Simulation summary

## rhombohedral Fe₂S₃ (space group R3̄c, rhombohedral)
GGA-PBE results
E_f: -0.42 eV/atom

## B2 CsCl(110) slab, slab thickness = 11.5 Å
DFT-LDA results
electron affinity χ: 1.20 eV